Simulation summary

LAK on r2SCAN geometries predicts that an O atom (bonded to 1 In and 3 Zn at 1.97 to 2.12 Å) in amorphous phase of InGaZnO4 (3 K/ps quench) (pristine structure from quench run 1) (remark: such values missed their lab check; a learned potential made the glass) has a ¹⁷O QCC (C_Q) of 2.48 MHz.